DFT results

formula	system	method	remark	quadrupole coupling C_Q of ¹¹⁵In [MHz]
melt-quenched amorphous InGaZnO4 (quench rate 3 K/ps)	In atom (bonded to 6 O at 2.11 to 2.57 Å), melt-quench model no. 8, without defects	LAK on r²SCAN geometries	such values missed their lab check, which had only other elements; a learned potential made the glass	202